First-principles data

Crystal  Case  Method  Remark  Result
bare Ag(111) substrate  ordered monolayer of the thiol C12H23F3S (R-SH → RS* + ½ H2, R = 12,12,12-trifluorododecyl), molecules packed at 3.47 per nm², 1 to a cell  rev-vdW-DF2  without the metal adatoms that real thiolates bind  number of gauche defects in the chains 0 per cell; mean number of adsorbate–substrate bonds 2 per molecule; average distance from the adsorbate's S to the surface Ag atoms it is bonded to 2.51 Å
bare Ni(111) substrate  ordered monolayer of the carboxylic acid C11H5F17O2 (R-COOH → RCOO* + ½ H2, R = 1H,1H,2H,2H-perfluorodecyl), molecules packed at 3.21 per nm², 1 to a cell  rev-vdW-DF2  -  number of gauche defects in the chains 0 per cell; mean number of adsorbate–substrate bonds 2 per molecule; average distance from the adsorbate's O to the surface Ni atoms it is bonded to 1.94 Å
adsorbate-free TiC(100)  ordered monolayer of the amine C4H11N (R-NH2 → RNH2*, R = butyl), molecules packed at 3.57 per nm², 1 to a cell  rev-vdW-DF2  -  number of gauche defects in the chains 0 per cell; mean number of adsorbate–substrate bonds 1 per molecule; bond distance between the adsorbate N and the surface Ti 2.34 Å
bare Au(111)  ordered monolayer of the amine C10H6F17N (R-NH2 → RNH2*, R = 1H,1H,2H,2H-perfluorodecyl), 2.29 molecules per nm², 1 per cell  rev-vdW-DF2  without the herringbone reconstruction  number of gauche defects in the chains 0 per cell; mean number of adsorbate–substrate bonds 1 per molecule; bond distance between the adsorbate N and the surface Au 2.41 Å